Calculated properties

1. bixbyite In2O3 (Ia-3), Al on In's site next to Mo on In's site, in its lowest form at each charge: HSE (remark: the supercell may bias an open shell's anisotropy; not checked against measurements) ε(+2/+1) − E$_{VBM}$ at ΔV/V = -1.5% (hydrostatic) 2.352 eV, ε(+2/+1) − E$_{VBM}$ at ΔV/V = +1.5% (hydrostatic) 2.466 eV, ε(+2/+1) − E$_{VBM}$ at -2% (001) biaxial strain, lowest-energy orientation 2.325 eV, thermodynamic transition level (+2/+1) relative to the valence band maximum, uniaxial stress along [110] giving -1% strain, energetically preferred orientation 2.407 eV, thermodynamic transition level (+2/+1) relative to the valence band maximum, uniaxial stress along [110] giving +1% strain, energetically preferred orientation 2.430 eV
2. monoclinic ZrO2 (P21/c), N on O's site next to N on O's site, in its lowest form at each charge: HSE (remark: the supercell may bias an open shell's anisotropy; not checked against measurements) ε(+4/+3) − E$_{VBM}$ at ΔV/V = -1.5% (hydrostatic) 1.480 eV, ε(+4/+3) − E$_{VBM}$ at ΔV/V = +1.5% (hydrostatic) 1.641 eV, CTL (+4/+3) referenced to the valence band edge, -2% in-plane biaxial strain on (001) 1.494 eV, CTL (+4/+3) referenced to the valence band edge, +2% in-plane biaxial strain on (001) 1.713 eV, (+4/+3) charge transition level above the VBM at -1% strain under uniaxial stress along [100] 1.576 eV, (+4/+3) charge transition level above the VBM at +1% strain under uniaxial stress along [100] 1.533 eV
3. α-aluminium oxide (R$\bar{3}$c), O-site vacancy complexed with La at the Al position (V$_\text{O}$–La$_\text{Al}$), ground-state structure at each charge state q: HSE (remark: the supercell may bias an open shell's anisotropy; not checked against measurements) ε(+1/0) − E$_{VBM}$ at ΔV/V = -1.5% (hydrostatic) 4.697 eV, ε(+1/0) − E$_{VBM}$ at ΔV/V = +1.5% (hydrostatic) 4.679 eV, CTL (+1/0) referenced to the valence band edge, -2% in-plane biaxial strain on (001) 4.735 eV, CTL (+1/0) referenced to the valence band edge, +2% in-plane biaxial strain on (001) 4.468 eV, thermodynamic transition level (+1/0) relative to the valence band maximum, uniaxial stress along [100] giving -1% strain, energetically preferred orientation 4.724 eV, thermodynamic transition level (+1/0) relative to the valence band maximum, uniaxial stress along [100] giving +1% strain, energetically preferred orientation 4.669 eV
4. aluminium nitride, Ca at the Al position complexed with Ca at the Al position (Ca$_\text{Al}$–Ca$_\text{Al}$), ground-state structure at each charge state q: HSE (remark: the spin is unsure; not checked against measurements) ε(+1/0) − E$_{VBM}$ at ΔV/V = -1.5% (hydrostatic) 0.599 eV, ε(+1/0) − E$_{VBM}$ at ΔV/V = +1.5% (hydrostatic) 0.605 eV, CTL (+1/0) referenced to the valence band edge, -2% in-plane biaxial strain on (001) 0.786 eV, CTL (+1/0) referenced to the valence band edge, +2% in-plane biaxial strain on (001) 0.433 eV, thermodynamic transition level (+1/0) relative to the valence band maximum, uniaxial stress along [100] giving -1% strain, energetically preferred orientation 0.643 eV, thermodynamic transition level (+1/0) relative to the valence band maximum, uniaxial stress along [100] giving +1% strain, energetically preferred orientation 0.573 eV
5. dicopper oxide (Pn$\bar{3}$m), Zn at the Cu position complexed with Zn at the Cu position (Zn$_\text{Cu}$–Zn$_\text{Cu}$), ground-state structure at each charge state q: HSE (remark: the pair may not be bound; the supercell may bias an open shell's anisotropy; not checked against measurements) ε(+2/+1) − E$_{VBM}$ at ΔV/V = -1.5% (hydrostatic) 0.718 eV, ε(+2/+1) − E$_{VBM}$ at ΔV/V = +1.5% (hydrostatic) 0.678 eV, ε(+2/+1) − E$_{VBM}$ at -2% (001) biaxial strain, lowest-energy orientation 0.631 eV, ε(+2/+1) − E$_{VBM}$ at +2% (001) biaxial strain, lowest-energy orientation 0.565 eV, thermodynamic transition level (+2/+1) relative to the valence band maximum, uniaxial stress along [110] giving -1% strain, energetically preferred orientation 0.674 eV, thermodynamic transition level (+2/+1) relative to the valence band maximum, uniaxial stress along [110] giving +1% strain, energetically preferred orientation 0.676 eV
6. zinc(II) oxide, Zn-site vacancy complexed with S at the O position (V$_\text{Zn}$–S$_\text{O}$), ground-state structure at each charge state q: HSE (remark: not checked against measurements) ε(+1/0) − E$_{VBM}$ at ΔV/V = -1.5% (hydrostatic) 1.053 eV, ε(+1/0) − E$_{VBM}$ at ΔV/V = +1.5% (hydrostatic) 1.182 eV, CTL (+1/0) referenced to the valence band edge, -2% in-plane biaxial strain on (001) 1.066 eV, CTL (+1/0) referenced to the valence band edge, +2% in-plane biaxial strain on (001) 1.195 eV, thermodynamic transition level (+1/0) relative to the valence band maximum, uniaxial stress along [100] giving -1% strain, energetically preferred orientation 1.113 eV, thermodynamic transition level (+1/0) relative to the valence band maximum, uniaxial stress along [100] giving +1% strain, energetically preferred orientation 1.115 eV
7. alpha-quartz silicon dioxide (P3$_2$21), C at the Si position complexed with C at the Si position (C$_\text{Si}$–C$_\text{Si}$), ground-state structure at each charge state q: HSE (remark: depends on the cell's size; the pair may not be bound; the supercell may bias an open shell's anisotropy; not checked against measurements) ε(+1/0) − E$_{VBM}$ at ΔV/V = -1.5% (hydrostatic) 2.714 eV, ε(+1/0) − E$_{VBM}$ at ΔV/V = +1.5% (hydrostatic) 2.952 eV, CTL (+1/0) referenced to the valence band edge, -2% in-plane biaxial strain on (001) 2.626 eV, thermodynamic transition level (+1/0) relative to the valence band maximum, uniaxial stress along [100] giving -1% strain, energetically preferred orientation 2.796 eV, thermodynamic transition level (+1/0) relative to the valence band maximum, uniaxial stress along [100] giving +1% strain, energetically preferred orientation 2.904 eV
8. beta-trisilicon tetranitride (P6$_3$/m), Al at the Si position complexed with Al at the Si position (Al$_\text{Si}$–Al$_\text{Si}$), ground-state structure at each charge state q: HSE (remark: the pair may not be bound; the supercell may bias an open shell's anisotropy; its two charges lie on unlike sites or axes; not checked against measurements) ε(-1/-2) − E$_{VBM}$ at ΔV/V = -1.5% (hydrostatic) 1.590 eV, ε(-1/-2) − E$_{VBM}$ at ΔV/V = +1.5% (hydrostatic) 1.585 eV, CTL (-1/-2) referenced to the valence band edge, -2% in-plane biaxial strain on (001) 1.481 eV, CTL (-1/-2) referenced to the valence band edge, +2% in-plane biaxial strain on (001) 1.711 eV, thermodynamic transition level (-1/-2) relative to the valence band maximum, uniaxial stress along [100] giving -1% strain, energetically preferred orientation 1.568 eV, thermodynamic transition level (-1/-2) relative to the valence band maximum, uniaxial stress along [100] giving +1% strain, energetically preferred orientation 1.614 eV
9. gallium(III) phosphide, Pt at the Ga position (Pt$_\text{Ga}$), ground-state structure at each charge state q: HSE (remark: the spin is unsure; not checked against measurements) ε(0/-1) − E$_{VBM}$ at ΔV/V = -1.5% (hydrostatic) 0.901 eV, ε(0/-1) − E$_{VBM}$ at ΔV/V = +1.5% (hydrostatic) 0.931 eV, ε(0/-1) − E$_{VBM}$ at -2% (001) biaxial strain, lowest-energy orientation 0.647 eV, ε(0/-1) − E$_{VBM}$ at +2% (001) biaxial strain, lowest-energy orientation 0.506 eV, thermodynamic transition level (0/-1) relative to the valence band maximum, uniaxial stress along [110] giving -1% strain, energetically preferred orientation 0.807 eV, thermodynamic transition level (0/-1) relative to the valence band maximum, uniaxial stress along [110] giving +1% strain, energetically preferred orientation 0.814 eV
10. indium(III) phosphide, P-site vacancy complexed with Sn at the In position (V$_\text{P}$–Sn$_\text{In}$), ground-state structure at each charge state q: HSE ε(+2/0) − E$_{VBM}$ at ΔV/V = -1.5% (hydrostatic) 0.718 eV, ε(+2/0) − E$_{VBM}$ at ΔV/V = +1.5% (hydrostatic) 0.853 eV, ε(+2/0) − E$_{VBM}$ at +2% (001) biaxial strain, lowest-energy orientation 0.705 eV, thermodynamic transition level (+2/0) relative to the valence band maximum, uniaxial stress along [110] giving -1% strain, energetically preferred orientation 0.668 eV, thermodynamic transition level (+2/0) relative to the valence band maximum, uniaxial stress along [110] giving +1% strain, energetically preferred orientation 0.752 eV
11. hafnium zirconate (Pc), Ta at the Hf position complexed with Sc at the Hf position (Ta$_\text{Hf}$–Sc$_\text{Hf}$), ordered alloy, lowest-energy configuration for each charge state: HSE (remark: the supercell may bias an open shell's anisotropy; not checked against measurements) ε(+1/0) − E$_{VBM}$ at ΔV/V = -1.5% (hydrostatic) 0.580 eV, ε(+1/0) − E$_{VBM}$ at ΔV/V = +1.5% (hydrostatic) 0.601 eV, CTL (+1/0) referenced to the valence band edge, -2% in-plane biaxial strain on (001) 0.608 eV, CTL (+1/0) referenced to the valence band edge, +2% in-plane biaxial strain on (001) 0.590 eV, (+1/0) charge transition level above the VBM at -1% strain under uniaxial stress along [100] 0.587 eV, (+1/0) charge transition level above the VBM at +1% strain under uniaxial stress along [100] 0.592 eV
12. sinoite (disilicon dinitride oxide), antisite N on the O sublattice complexed with C at the N position (N$_\text{O}$–C$_\text{N}$), ground-state structure at each charge state q: HSE (remark: the supercell may bias an open shell's anisotropy; its two charges lie on unlike sites or axes; not checked against measurements) ε(0/-1) − E$_{VBM}$ at ΔV/V = -1.5% (hydrostatic) 2.342 eV, ε(0/-1) − E$_{VBM}$ at ΔV/V = +1.5% (hydrostatic) 2.096 eV, CTL (0/-1) referenced to the valence band edge, -2% in-plane biaxial strain on (001) 2.696 eV, CTL (0/-1) referenced to the valence band edge, +2% in-plane biaxial strain on (001) 1.785 eV, (0/-1) charge transition level above the VBM at -1% strain under uniaxial stress along [100] 2.408 eV, (0/-1) charge transition level above the VBM at +1% strain under uniaxial stress along [100] 2.026 eV
13. rhombohedral lanthanum aluminum oxide, H interstitial complexed with N at the O position (H$_\text{i}$–N$_\text{O}$), ground-state structure at each charge state q: HSE (remark: rough, as the host's stress is far from linear; the pair may not be bound; not checked against measurements) ε(0/-2) − E$_{VBM}$ at ΔV/V = -1.5% (hydrostatic) 5.180 eV, ε(0/-2) − E$_{VBM}$ at ΔV/V = +1.5% (hydrostatic) 5.095 eV, CTL (0/-2) referenced to the valence band edge, +2% in-plane biaxial strain on (001) 5.038 eV
14. 4H-carborundum, vanadium at the Si position complexed with antisite Si on the C sublattice, ground-state structure at each charge state q: HSE (remark: not checked against measurements) ε(+1/0) − E$_{VBM}$ at ΔV/V = -1.5% (hydrostatic) 1.424 eV, ε(+1/0) − E$_{VBM}$ at ΔV/V = +1.5% (hydrostatic) 1.345 eV, CTL (+1/0) referenced to the valence band edge, -2% in-plane biaxial strain on (001) 1.363 eV, CTL (+1/0) referenced to the valence band edge, +2% in-plane biaxial strain on (001) 1.223 eV, thermodynamic transition level (+1/0) relative to the valence band maximum, uniaxial stress along [100] giving -1% strain, energetically preferred orientation 1.328 eV, thermodynamic transition level (+1/0) relative to the valence band maximum, uniaxial stress along [100] giving +1% strain, energetically preferred orientation 1.335 eV
15. aluminium arsenide, Fe at the Al position (Fe$_\text{Al}$), ground-state structure at each charge state q: HSE (remark: a doubtful electronic state; not checked against measurements) ε(0/-1) − E$_{VBM}$ at ΔV/V = -1.5% (hydrostatic) 0.827 eV, ε(0/-1) − E$_{VBM}$ at ΔV/V = +1.5% (hydrostatic) 0.792 eV, CTL (0/-1) referenced to the valence band edge, -2% in-plane biaxial strain on (001) 0.744 eV, CTL (0/-1) referenced to the valence band edge, +2% in-plane biaxial strain on (001) 0.648 eV, (0/-1) charge transition level above the VBM at -1% strain under uniaxial stress along [110] 0.758 eV, (0/-1) charge transition level above the VBM at +1% strain under uniaxial stress along [110] 0.772 eV
16. elemental silicon, H interstitial complexed with a substitutional Pd dopant (H$_\text{i}$–Pd$_\text{Si}$), ground-state structure at each charge state q: HSE (remark: the spin is unsure) ε(0/-1) − E$_{VBM}$ at ΔV/V = -1.5% (hydrostatic) 0.805 eV, ε(0/-1) − E$_{VBM}$ at ΔV/V = +1.5% (hydrostatic) 0.828 eV, ε(0/-1) − E$_{VBM}$ at -2% (001) biaxial strain, lowest-energy orientation 0.716 eV, thermodynamic transition level (0/-1) relative to the valence band maximum, uniaxial stress along [110] giving -1% strain, energetically preferred orientation 0.718 eV, thermodynamic transition level (0/-1) relative to the valence band maximum, uniaxial stress along [110] giving +1% strain, energetically preferred orientation 0.805 eV